formula & case & functional & remark & result \\
\hline
perovskite SrSnO3 & (111) film at 0% biaxial strain, space group Pnma & DFT (PBEsol) & not checked against measurements & energy cost of straining the stress-free cell 0.0 meV per formula unit; average in-plane normal stress (positive in tension) 0.2 GPa \\
rutile-type TiO$_{2}$ & I$\bar{4}$ structure, constrained to the MoO$_{2}$ lattice in the (001) film plane & r²SCAN+rVV10 & not checked against measurements & energy cost of straining the stress-free cell 168.7 meV per formula unit; average in-plane normal stress (positive in tension) 10.9 GPa; biaxial epitaxial strain η (negative = compressive, positive = tensile) 5.76 % \\
perovskite (SrTiO$_{3}$)_4 containing 1 substitutional Hf at Ti positions & film orientation: (111), biaxial strain: -2%, SG: P1 & DFT-LDA & not checked against measurements; for one orientation of the dopants & energy cost of straining the stress-free cell 49.8 meV per formula unit; average in-plane normal stress (positive in tension) -7.0 GPa \\
perovskite modification of GdScO$_{3}$ & epitaxial (001) film, +2% in-plane biaxial strain, P21/m symmetry & DFT-LDA & not checked against measurements & energy cost of straining the stress-free cell 44.5 meV per formula unit; average in-plane normal stress (positive in tension) 5.8 GPa \\
rutile TiO2 with 2 Ga for Ti and 1 O vacancy in 8 formula units & lowest arrangement found, (110) film clamped to the lattice of SnO2, space group P1 & r²SCAN+rVV10 & not checked against measurements; for one orientation of the dopants & energy cost of straining the stress-free cell 209.2 meV per formula unit; average in-plane normal stress (positive in tension) 13.3 GPa; in-plane strain ε$_{a}$ imposed through the basal lattice constant (tensile > 0) 3.64 %; strain applied to the film plane via the c lattice parameter (tension positive) 7.64 % \\
perovskite (SrTiO$_{3}$)_4 containing 1 substitutional Zr at Ti positions & film orientation: (001), biaxial strain: +1%, SG: P1 & DFT (PBEsol) & not checked against measurements; for one orientation of the dopants & energy cost of straining the stress-free cell 16.2 meV per formula unit; average in-plane normal stress (positive in tension) 2.7 GPa \\
rocksalt MgO with 4 Mg replaced by Be in a supercell of 16 formula units & 1 SQS cell, sp. gr. P1, (001) epi film fully strained on VN & DFT (PBEsol) & not checked against measurements & energy cost of straining the stress-free cell 17.6 meV per formula unit; average in-plane normal stress (positive in tension) -6.7 GPa; biaxial epitaxial strain η (negative = compressive, positive = tensile) -2.41 % \\
rutile TiO2 with 2 Sc for Ti and 1 O vacancy in 8 formula units & lowest arrangement found, (110) film at 0% biaxial strain, space group Imm2 & DFT (PBEsol) & not checked against measurements; for one orientation of the dopants & energy cost of straining the stress-free cell 0.0 meV per formula unit; average in-plane normal stress (positive in tension) 0.0 GPa \\
rutile-phase TiO$_{2}$ containing 2 Al in place of Ti and 1 vacant O site per 8 formula units & coherent epitaxial (101) film on MoO$_{2}$, most stable of the arrangements tested, P1 structure & DFT (PBEsol) & not checked against measurements & energy cost of straining the stress-free cell 110.8 meV per formula unit; average in-plane normal stress (positive in tension) 10.5 GPa; in-plane strain ε$_{a}$ imposed through the basal lattice constant (tensile > 0) 6.54 %; strain applied to the film plane via the c lattice parameter (tension positive) -5.91 % \\
rutile TiO2 with 1 Zr for Ti in 8 formula units & (110) film clamped to the lattice of SnO2, space group Cm & DFT-LDA & not checked against measurements; functionals give different space groups; for one orientation of the dopants & energy cost of straining the stress-free cell 225.1 meV per formula unit; average in-plane normal stress (positive in tension) 15.4 GPa; in-plane strain ε$_{a}$ imposed through the basal lattice constant (tensile > 0) 2.95 %; strain applied to the film plane via the c lattice parameter (tension positive) 7.83 % \\
rutile TiO2 & (110) film strained 50% of the way to the lattice of RuO2, space group Cmm2 & DFT-LDA & not checked against measurements & energy cost of straining the stress-free cell 27.3 meV per formula unit; average in-plane normal stress (positive in tension) 3.6 GPa; in-plane strain ε$_{a}$ imposed through the basal lattice constant (tensile > 0) -1.33 %; strain applied to the film plane via the c lattice parameter (tension positive) 2.71 % \\
perovskite modification of BaSnO$_{3}$ & (001) film at +2% biaxial strain, space group Fmmm & DFT-LDA & not checked against measurements; its symmetry isn't settled & energy cost of straining the stress-free cell 51.5 meV per formula unit; average in-plane normal stress (positive in tension) 5.9 GPa \\